First-principles data

1. cubic TaAlPb2O6 (100) surface (Fm-3m, no. 225): DFT-r2SCAN ionization potential (IP) 5.51 eV
2. hexagonal Cd2B9N9 (P-6, no. 174): DFT-r2SCAN mean atomic volume 11.0 Å³ per atom
3. TaNbSiTe4 (P21): r²SCAN+rVV10 κ_L along a at 300 K (BTE, r2SCAN) 17.79 W/m-K, b-axis lattice thermal conductivity at 300 K from the Boltzmann transport equation with r2SCAN 16.73 W/m-K, c-axis κ_lat at 300 K from first-principles Boltzmann transport (r²SCAN) 2.66 W/m-K, phonon mean-free-path at a normalised accumulated thermal conductivity of 0.5 at 300 K (Peierls–Boltzmann equation, r²SCAN) 103.4 nm, direction-averaged phonon thermal conductivity of the isotopically pure crystal at 300 K from the Boltzmann transport equation with r2SCAN 12.23 W/m-K, four-phonon scattering rate of heat-carrying phonons normalized to their total rate at 300 K (Boltzmann equation, r2SCAN functional) 3.0 %
4. PtAlGe (F-43m): DFT-PBEsol magnetic moment per atom 0.00 Bohr magnetons per atom
5. tetragonal InSb2O6 (P42/mnm, no. 136): DFT-PBEsol mass density 6.58 g/cm3, formation energy ΔE_cp relative to the most competing phases 58 meV/atom, density of states at the Fermi energy 0.16 per eV per atom
6. orthorhombic Zn2CdSb3 (Pbca, no. 61): DFT-r2SCAN magnetic moment per atom 0.00 Bohr magnetons per atom
7. orthorhombic CdTlAsSe3 (Pmn21, no. 31): DFT-HSE06 calculated smallest direct band-gap energy E_g,dir 1.91 eV
8. rhombohedral Al3IrHf2 (R-3m, no. 166): r²SCAN, with independent particles imaginary part of the film's refractive index at 193 nm 2.14, index of refraction of the film at 193 nm 1.93, layer thickness d (OD = 3, λ = 193 nm) 49 nm
9. rhombohedral MgZrB2O6 (R-3, no. 148), temperature: 300: Boltzmann equation in r²SCAN directionally averaged lattice thermal conductivity κ_L at 300 K from the r2SCAN phonon BTE 9.06 W/m-K, κ_lat along the lowest-conductivity axis (T = 300 K, BTE, r²SCAN) 7.73 W/m-K, ratio of largest to smallest principal lattice thermal conductivity at 300 K from the phonon Boltzmann equation at the r²SCAN level 1.26, mean ratio of phonon line width to phonon frequency at 300 K (DFT-BTE, r2SCAN) 1.26 %, fractional contribution of intermode tunnelling to κ_ph at T = 300 K from the phonon Boltzmann equation in r2SCAN 3.20 %
10. trigonal Mg2B (P-3m1, no. 164): Meep, on r²SCAN wire-grid polarisation extinction ratio for 365 nm light 17.0 dB, TM transmittance of the wire-grid polarizer at 365 nm 70 %
11. monoclinic SrB2O4 (C2, no. 5): DFT-HSE06 calculated electronic band gap 6.85 eV
12. rhombohedral PdNi3Tl4O14 (R-3m, no. 166), temperature: 900, bands: hse06, carriers: electrons, doping: 19: strained cells' stresses (r²SCAN+U) longitudinal elastic constant c_l (input to AMSET) 330 GPa